| formula | case | functional | remark | thermodynamically stable charge state for all Fermi levels in the Al$_{0.25}$Ga$_{0.75}$N gap [e] |
|---|---|---|---|---|
| N dangling bond (backed by three Ga) with added H near the interface of SiO2 on the polar faces of Al0.25Ga0.75N | 1.1 Å into the Al0.25Ga0.75N from interface 2, the N face, (000-1), of Al0.25Ga0.75N against SiO2 | HSE06 | one site in one model; shallow levels aren't counted; a lower structure may be missing | 0.00 |